Calculated properties

| crystal | symmetry | system | method | remark | result |
|---|---|---|---|---|---|
| amorphous Ga-Zn oxide (Ga:Zn = 5:1) | - | O atom (bonded to 2 Ga and 1 Zn at 1.82 to 1.94 Å), defect-free, quenched sample 3 | DFT-r2SCAN | such values missed their lab check; a learned potential made the glass | ¹⁷O NMR quadrupolar coupling parameter C_Q 5.36 MHz; electric field gradient asymmetry parameter 0.86 |
| rutile TiO2 | No. 136 | Mg-Mg pair (Mg_Ti–Mg_Ti), charge -1, spin 1/2, about C1 symmetry, nucleus: Mg with 6 O at 1.98 to 2.25 Å, part of the defect, 2.96 Å from the atom with the most spin | DD-PBE0 on HSE06 geometries | this charge is never the stable one | ²⁵Mg quadrupolar coupling constant CQ 8.36 MHz; net spin within the atom's Voronoi cell 0.008 electrons |
| F-covered amorphous SiO2 (4.1 F atoms/nm²) | - | ligand transfer F* + B(CH3)3 → CH3* + BF(CH3)2, which hands CH3 to a top Si atom (originally bonded to 3 O and 1 F), 1.45 nm² cell | RPBE//r2SCAN+rVV10 | r2SCAN+rVV10 missed its lab check on barriers; one patch of a glass that a learned potential made; the surface is metastable, as it has a lower form | E(TS) − E(adsorbed state) 1.78 eV; TS energy relative to separated reactants 2.23 eV; Ea,rev (from the adsorbed products) 1.79 eV; overall activation energy with desorption included, taken as the largest climb from any state to a later one 2.23 eV |
| BuSH adsorbed on bare monoclinic HfO2(-111) | - | coverage 0.76 per nm², intact | HSE06-D3//r2SCAN+rVV10 | not checked against measurements | binding energy to the surface (negative if bound) -1.45 eV |